First-principles data

Formula	Symmetry	Method	Enthalpy of formation [eV per atom]
V2GaC	R3m	r2SCAN	-0.6